Computed values

| crystal | symmetry | method | ratio of the density of states at the Fermi level to its mean on the emptier side | mean density of states on the emptier side [per eV per atom] |
|---|---|---|---|---|
| As$_{4}$CoFe | P2/m, monoclinic | r2SCAN meta-GGA | 0.34 | 0.35 |
| Bi$_{6}$La$_{6}$Pd$_{7}$ | C222, orthorhombic | r2SCAN meta-GGA | 0.15 | 0.41 |
| LaRhTe | P6$_{3}$mc, hexagonal | r2SCAN meta-GGA | 0.34 | 0.55 |
| TmTaRu2 | Fm-3m | r2SCAN meta-GGA | 0.24 | 0.47 |
| AgTaSe3 | Cmcm | r2SCAN meta-GGA | 0.12 | 0.24 |
| B2 ScRh | Pm-3m | r2SCAN meta-GGA | 0.74 | 0.37 |
| CsTaTe3 | P63/mmc | r2SCAN meta-GGA | 0.59 | 0.60 |
| CsCl-type rhodium aluminide | - | r2SCAN meta-GGA | 1.22 | 0.18 |
| NaCl-type scandium monoantimonide | - | r2SCAN meta-GGA | 0.40 | 0.36 |
| Ru2VGa | P4/mmm | r2SCAN meta-GGA | 0.87 | 0.54 |
| MoOsTa$_{2}$ | Fm$\bar{3}$m, cubic | DFT (PBEsol) | 0.45 | 0.61 |